First-principles data

amorphous HfO₂ initially with 6.7 OH per nm², after 0.8 per nm² of the OH were replaced with Cl, recoil ejection of HfCl from the surface, simulated at 0 K in a 1.19 nm² cell, one trajectory: HfCl (6 Hf-O bonds to the surface, Hf 2.19 Å below the highest atom) kicked as a whole along the outward normal with 14.72 eV, the departing fragment being the kicked atoms plus any ligands held on them, less any that have broken away; r2SCAN molecular dynamics (remark: may be off, as the trajectory didn't conserve energy well; a learned potential made the glass); maximum force holding the departing fragment back 6.92 eV/Å; rise of the departing fragment at the greatest force 2.54 Å